Computed values

[optB86b-vdW on r2SCAN geometries] OsAl (Pm-3m), Fe migration by the vacancy mechanism, on Os's site, paired with a vacancy of Os (remark: not checked against measurements; an upper bound; activation energies built on it missed their lab check): E_m (3D) = 2.67 eV, maximum saddle-point energy of the dopant-moving jumps, with the lowest dopant–vacancy pair as zero = 2.14 eV
[r2SCAN+rVV10] tetragonal (P42/nmc) HfO2 with La on 3.12% of the cation sites, Y on 3.12% of the cation sites and compensating vacancies on 1.56% of the O sites, stress-free, one quasi-random Hf30LaYO63 cell (remark: the tetragonal cell is distorted, and is tetragonal only on average): mean q_B(La) = 2.15 e, mean q_B(Hf) = 2.73 e, mean q_B(Y) = 2.26 e, mean q_B(O) = -1.37 e
[HSE06-D3(BJ)//r2SCAN+rVV10] (101̄4) MnCl₂ surface, reaction Mn(NH2)* + Cl* → Mn vacancy + MnCl(NH2)(g) at a top Mn atom (originally bonded to 5 Cl), 1.58 nm² slab cell (remark: not checked against measurements): energy cost of releasing the etch product from the surface into the gas phase = 3.36 eV
[LAK on r2SCAN geometries] non-crystalline In–Ga–Zn oxide with [In]:[Ga]:[Zn] = 2:3:1, Ga atom (neighbours O at 1.84, 1.88 and 1.88 Å; H at 1.54 Å; nearest metal Ga at 2.96 Å; 1.54 Å from the defect) at an O vacancy holding one H (charge -1; as H on metal; the missing O was bonded to 1 In and 2 Ga; nearest metals Ga at 1.7 Å, In at 1.8 Å, Ga at 2.1 Å, Ga at 3.0 Å and Ga at 3.5 Å) (remark: such values missed their lab check; a learned potential made the glass; the structure isn't a minimum in HSE06; metals trap two of the electrons, and in HSE06 such forms are almost never as stable as charge +1; includes a lasting rearrangement of the glass): ⁷¹Ga QCC (C_Q) = 24.5 MHz, EFG tensor asymmetry = 0.71
[r2SCAN+rVV10//rev-vdW-DF2] cyclo[C(CH₂CH₃)(SiI₃)CHCHCHCH]* + * → cyclo[C(CH₂CH₃)(SiI₂)CHCHCHCH]* + I* on CoSi₂(110) (Co/Si-terminated) (remark: the same calculation in rev-vdW-DF2 missed its lab check; further bonds break past the saddle): intrinsic activation energy of the surface step, from the adsorbed reactant = 0.27 eV, E_TS relative to the gas-phase reactant = -1.04 eV
[r2SCAN on HSE06 geometries] monoclinic zirconia (#14), niobium–strontium complex (Nb_Zr–Sr_Zr), charge -2, spin 1/2, about C1 symmetry, nucleus: O with 1 Zr at 1.99 Å, 1 Nb at 2.01 Å and 1 Sr at 2.44 Å, 2.01 Å from the atom with the most spin (remark: in a test radical the isotropic part was over 25% off the all-electron value): a_iso(¹⁷O) = 0.72 MHz, A_dip(¹⁷O) (A∥ = A_iso + 2A_dip) = -3.48 MHz
[HSE06] wurtzite gallium nitride (#186), beryllium–vacancy complex (Be_Ga–V_N), charge +1, spin 1/2, about C3v symmetry, nucleus: Ga with 4 N at 1.94 to 1.95 Å, 3.22 Å from the atom with the most spin (remark: this charge is never the stable one; rough, as it's sensitive to the k-mesh; the isotropic part lacks core polarization): gallium-69 hyperfine parameter along the principal axis of weakest coupling = 23.8 MHz, intermediate-magnitude principal value of the ⁶⁹Ga hyperfine tensor = 23.8 MHz, ⁶⁹Ga principal hyperfine coupling constant (largest in magnitude) = 26.3 MHz
[r²SCAN] sinoite (disilicon dinitride oxide), boron–nitrogen complex (B_Si–N_O), ground-state configuration in each charge state (remark: the supercell may bias an open shell's anisotropy; not checked against measurements): min eig(P_ij), elastic dipole tensor, q = +1, E_F − E_VBM = 0 (positive for expansion) = -6.0 eV, P_2 (principal elastic dipole components ordered P_1 ≤ P_2 ≤ P_3, positive = expansive), q = +1, E_F = E_VBM = -2.6 eV, highest principal component of the elastic dipole tensor, P_max (charge state +1, Fermi level at the valence band maximum, positive for expansion of the host) = 0.4 eV
[TASK] O vacancy in the interfacial region between an amorphous Al₂O₃ film and the ZnO(112̄0) substrate, 4.2 Å from interface 1 in a-Al₂O₃, coordinated by 3 Al (remark: one site in one model; a lower structure may be missing; the same calculation in HSE06 missed its lab check): effective correlation energy U_eff at charge state +1 = -1.79 eV
[harmonic transition-state theory on rev-vdW-DF2] SiH₃SiH* dissociation into SiH₃* + SiH* on ScSi(010) with a mixed Sc/Si termination (c < a < b) (remark: this method missed its lab check on barriers; the saddle has no imaginary mode on a rigid slab): base-10 logarithm of the forward reaction rate constant in s⁻¹ at 200 °C = 9.9, base-10 logarithm of the forward reaction rate constant in s⁻¹ at 300 °C = 10.4, base-10 logarithm of the forward reaction rate constant in s⁻¹ at 400 °C = 10.8, log10 of the reverse rate coefficient in s⁻¹ per surface site at 300 °C, for unit coverages of the reacting species = 6.4
[HSE06 on r2SCAN+rVV10 geometries] polar orthorhombic (Pca21) Hf0.5Zr0.5O2 with Y on 12.5% of the cation sites and Mo on 6.25% of the cation sites, stress-free, one quasi-random Hf13Zr13Y4Mo2O64 cell, uniform polarization reversal with oxygen crossing the cation planes, through Pbcm (remark: not checked against measurements): activation barrier for ferroelectric switching = 199.7 meV per formula unit
[r2SCAN+rVV10] CuInP2S6-type monolayer of CuBiP2S6 at the transition state of uniform polarization reversal, the polar form is taken with its dipole pointing up, doped by two symmetric gates, carriers at 300 K, atoms held fixed (remark: not checked against measurements): electronic free energy relative to its polar form with 10×10¹³ holes per cm² = 148.72 meV per 10-atom cell, electronic free energy relative to its polar form with 3×10¹³ holes per cm² = 165.54 meV per 10-atom cell, electronic free energy relative to its polar form with 1×10¹³ holes per cm² = 178.52 meV per 10-atom cell, electronic free energy relative to its polar form with no carriers = 186.66 meV per 10-atom cell, electronic free energy relative to its polar form with 1×10¹³ electrons per cm² = 181.16 meV per 10-atom cell, electronic free energy relative to its polar form with 3×10¹³ electrons per cm² = 170.43 meV per 10-atom cell
[HSE06+D3(BJ)//r2SCAN+rVV10] single Ru adatom on fluorinated α-Al2O3(0001), with 15.3 bridging F per nm², unreacted with the surface (remark: the same calculation in r2SCAN+rVV10 missed its lab check): atomic binding energy to the surface, referenced to the atom in vacuum (positive if bound) = 0.31 eV
[r2SCAN with HSE06 band edges] rhombohedral lanthanum aluminate (#167), phosphorus on the lanthanum site (P_La) (remark: r2SCAN misplaces the host's 4f levels; the host's gap may be too narrow): E(2+/0) - E_VBM = 2.23 eV, E_CBM - E(2+/0) = 3.09 eV
[HSE06-D3(BJ)//r2SCAN+rVV10] amorphous SiO2 with 1.4 free OH per nm², reaction Si* + 4 CH3COOH(g) → Si vacancy holding 4 H + Si(CH3COO)4(g) at a top Si atom (originally bonded to 4 O), 1.45 nm² cell (remark: r2SCAN+rVV10 missed its lab check on which materials etch; a state may be metastable; another Si also takes a fifth neighbour, which the equation doesn't show; one patch of a glass that a learned potential made; the site is in a strained three-membered ring; the surface is metastable, as it has a lower form): energy of the overall reaction per atom removed = -1.62 eV
[rev-vdW-DF2] bare Pt(111), ordered monolayer of the alcohol C12H26O (R-OH → RO* + ½ H2, R = dodecyl), 4.28 molecules per nm², 2 per cell (remark: this kind of calculation missed its lab check): SAM thickness (uncoated surface's top atom to molecules' top atom, H atoms excluded) = 13.3 angstrom